DFT results

When Sc4FeCo (P4/mmm) is calculated with r²SCAN, the mean Sc Bader volume is 14.8 Å^3, the mean Fe Bader volume is 28.7 Å^3 and the mean Co Bader volume is 28.5 Å^3.
When Mg4Pd2Ag3 (P-3m1) is calculated with r²SCAN, the mean Mg Bader volume is 6.0 Å^3, the mean Pd Bader volume is 27.5 Å^3 and the mean Ag Bader volume is 24.5 Å^3.
When C₁₄H₁₀N₄O₆Zn (P1̄, no. 2) is calculated with r2SCAN+rVV10, the mean Zn Bader volume is 9.1 Å^3, the mean C Bader volume is 9.2 Å^3, the mean O Bader volume is 16.0 Å^3, the mean N Bader volume is 18.2 Å^3 and the mean H Bader volume is 4.1 Å^3.
When AlGeSe3 (P-31m) is calculated with r2SCAN+rVV10, the mean Al Bader volume is 6.1 Å^3, the mean Ge Bader volume is 16.3 Å^3 and the mean Se Bader volume is 31.7 Å^3.
When NiHf₂As₂ (P6₃/mmc, no. 194) is calculated with r²SCAN, the mean Hf Bader volume is 14.0 Å^3, the mean Ni Bader volume is 13.1 Å^3 and the mean As Bader volume is 22.0 Å^3.
When Sc2Pt2Au (P4/mbm) is calculated with r²SCAN, the mean Sc Bader volume is 10.2 Å^3, the mean Pt Bader volume is 23.6 Å^3 and the mean Au Bader volume is 24.0 Å^3.
When C₁₄H₁₂N₂NiO₂ (P2₁/c, no. 14) is calculated with r2SCAN+rVV10, the mean N Bader volume is 14.8 Å^3, the mean H Bader volume is 5.7 Å^3, the mean Ni Bader volume is 13.8 Å^3, the mean C Bader volume is 10.0 Å^3 and the mean O Bader volume is 15.4 Å^3.
When Sc2AuZn2 (Cm) is calculated with r²SCAN, the mean Sc Bader volume is 11.8 Å^3, the mean Au Bader volume is 29.2 Å^3 and the mean Zn Bader volume is 19.5 Å^3.
We ran r2SCAN+rVV10 on YAgRb₂Cl₆ (P2₁/c, no. 14) and found that its mean Rb Bader volume is 28.3 Å^3, its mean Ag Bader volume is 19.0 Å^3, its mean Y Bader volume is 13.7 Å^3 and its mean Cl Bader volume is 32.7 Å^3.
We ran r²SCAN on Rb₂H₂Cl₃F (Fmm2, no. 42) and found that its mean Rb Bader volume is 28.6 Å^3, its mean H Bader volume is 2.1 Å^3, its mean Cl Bader volume is 35.7 Å^3 and its mean F Bader volume is 21.4 Å^3.
When La3AgIn3 (C2/m) is calculated with r²SCAN, the mean La Bader volume is 27.0 Å^3, the mean Ag Bader volume is 27.2 Å^3 and the mean In Bader volume is 34.7 Å^3.
We ran r²SCAN on Mo₄GdNa₅O₁₆ (I4₁/a, no. 88) and found that its mean Na Bader volume is 8.9 Å^3, its mean Gd Bader volume is 13.9 Å^3, its mean Mo Bader volume is 10.3 Å^3 and its mean O Bader volume is 16.8 Å^3.
We ran r2SCAN+rVV10 on C16H15BrN2O (P-1) and found that its mean C Bader volume is 10.0 Å^3, its mean H Bader volume is 6.3 Å^3, its mean O Bader volume is 17.9 Å^3, its mean N Bader volume is 12.3 Å^3 and its mean Br Bader volume is 36.3 Å^3.
We ran r²SCAN on PbCd2ZnF8 (P2/m) and found that its mean Pb Bader volume is 21.8 Å^3, its mean Cd Bader volume is 14.8 Å^3, its mean Zn Bader volume is 8.8 Å^3 and its mean F Bader volume is 15.1 Å^3.
We ran r²SCAN on LaAu5In (I-4m2) and found that its mean La Bader volume is 20.9 Å^3, its mean Au Bader volume is 21.4 Å^3 and its mean In Bader volume is 16.2 Å^3.
We ran r²SCAN on AlGa₄Pt₃La₂ (P4̄m2, no. 115) and found that its mean La Bader volume is 21.4 Å^3, its mean Pt Bader volume is 25.5 Å^3, its mean Ga Bader volume is 16.4 Å^3 and its mean Al Bader volume is 11.8 Å^3.
We ran r2SCAN+U on Ti₇Fe₉O₂₄ (P1, no. 1) and found that its mean Fe Bader volume is 9.0 Å^3, its mean Ti Bader volume is 7.0 Å^3 and its mean O Bader volume is 12.2 Å^3.
We ran r²SCAN on Sc₄BaO₆ (Cmcm, no. 63) and found that its mean Ba Bader volume is 20.6 Å^3, its mean Sc Bader volume is 9.3 Å^3 and its mean O Bader volume is 13.5 Å^3.
We ran r²SCAN on NiMg₂ (Fddd, no. 70) and found that its mean Mg Bader volume is 7.9 Å^3 and its mean Ni Bader volume is 34.5 Å^3.
We ran r²SCAN on Ga₂NbTi₂ (P4/mbm, no. 127) and found that its mean Ti Bader volume is 11.4 Å^3, its mean Nb Bader volume is 20.1 Å^3 and its mean Ga Bader volume is 19.5 Å^3.
We ran r2SCAN+rVV10 on C₉H₁₃Cl₃N₂O (P1̄, no. 2) and found that its mean C Bader volume is 8.8 Å^3, its mean H Bader volume is 6.2 Å^3, its mean O Bader volume is 16.4 Å^3, its mean N Bader volume is 13.3 Å^3 and its mean Cl Bader volume is 30.1 Å^3.
We ran r²SCAN on YMg3Rh8 (R3m) and found that its mean Y Bader volume is 14.2 Å^3, its mean Mg Bader volume is 6.1 Å^3 and its mean Rh Bader volume is 20.4 Å^3.
We ran r2SCAN+rVV10 on In₄Br₇ (R3̄m, no. 166) and found that its mean In Bader volume is 27.5 Å^3 and its mean Br Bader volume is 38.0 Å^3.
We ran r²SCAN on Sc4SnAsTe2 (P2/m) and found that its mean Sc Bader volume is 12.2 Å^3, its mean Sn Bader volume is 37.0 Å^3, its mean As Bader volume is 32.7 Å^3 and its mean Te Bader volume is 38.1 Å^3.